| crystal | symmetry | theory | result |
|---|---|---|---|
| TlLaCr2O8 | P4/nnc | DFT (r2SCAN) | field gradient Vzz (Cr) -1.42 ×10²¹ V/m²; field gradient's asymmetry (Cr) 0.00; quadrupole coupling size (Cr) 5.17 MHz; highest NQR line (Cr) 2.58 MHz; field gradient Vzz (O) 3.53 ×10²¹ V/m²; field gradient's asymmetry (O) 0.43 |
| Ca12MgCu5 | Immm | DFT (r2SCAN) | plasma frequency 2.64 eV; rms Fermi velocity 3.14 ×10⁵ m/s; resistivity times mean free path 24.4 ×10⁻¹⁶ Ω m²; lowest plasma frequency 2.51 eV; highest plasma frequency 2.72 eV; resistivity times mean free path along best axis 23.2 ×10⁻¹⁶ Ω m² |
| La3Pd4Si4 | Immm | DFT (r2SCAN) | volume 20.5 Å³/atom |
| hexagonal Hf3 Pd2 Zn3 | P-62m | DFT (r2SCAN) | nearest neighbours (Zn–Zn) 2.71 Å; nearest neighbours (Hf–Pd) 2.72 Å |
| Ba2Mg6AgGa | R-3m | DFT (r2SCAN) | mean Bader basin volume (Ba) 34.8 Å³; mean Bader basin volume (Mg) 15.0 Å³; mean Bader basin volume (Ag) 65.1 Å³; mean Bader basin volume (Ga) 66.2 Å³ |
| monoclinic Ir1 Si1 | P2<sub>1</sub>/c | DFT (r2SCAN) | states at Fermi level with spin-orbit coupling 0.08 per eV per atom; cohesive energy with spin-orbit coupling 6.16 eV/atom |
| BaRh2Zn3 | P6/mmm | DFT (r2SCAN) | resistivity times mean free path along worst axis 34.0 ×10⁻¹⁶ Ω m² |
| rhombohedral S8 Ti1 Tl3 U3 | R-3m | hybrid DFT (HSE06) | calculated gap of one spin 2.89 eV |
| monoclinic In1 Sn5 Te6 | C2/m | r2SCAN+rVV10 | mean Bader charge (In) 0.64 e; mean Bader charge (Sn) 0.68 e; mean Bader charge (Te) -0.67 e |
| cubic Co1 Pt1 Sc2 | Fm-3m | r2SCAN + spin-orbit coupling | orbital moments (spins along a, Sc) -0.016 μB; orbital moments (spins along a, Co) 0.040 μB; orbital moments (spins along a, Pt) 0.036 μB |
| A15 Ta | - | DFT (r2SCAN) | permittivity at 633 nm (ε1) -4.9; permittivity at 633 nm (ε2) 23 |
| orthorhombic Ag1 F5 Mg2 | Cmcm | DFT (r2SCAN) | formation energy -3.12 eV/atom |
| monoclinic AgCmS<sub>2</sub> | P2<sub>1</sub>/c | r2SCAN shifted to the HSE06 gap | refractive index at 589 nm (at 30° from c) 3.03; refractive index at 589 nm (along b) 3.12; refractive index at 589 nm (at 18° from a) 3.16 |
| monoclinic Ba1 Cr1 F4 | C2/m | r2SCAN+U | electron effective mass 0.70 m_e |
| hexagonal Al7 Mn3 Sc3 Si5 | P6<sub>3</sub>/mmc | DFT (r2SCAN) | plasma frequency 1.37 eV; rms Fermi velocity 3.07 ×10⁵ m/s; resistivity times mean free path 87.3 ×10⁻¹⁶ Ω m²; lowest plasma frequency 1.25 eV; highest plasma frequency 1.42 eV; resistivity times mean free path along best axis 85.2 ×10⁻¹⁶ Ω m² |
| triclinic Ir1 La2 Ni1 O6 | P-1 | r2SCAN+U | field gradient Vzz (La) 11.6 ×10²¹ V/m²; field gradient's asymmetry (La) 0.74; quadrupole coupling size (La) 57.7 MHz; highest NQR line (La) 11.6 MHz; field gradient Vzz (Ni) -1.60 ×10²¹ V/m²; field gradient's asymmetry (Ni) 0.24 |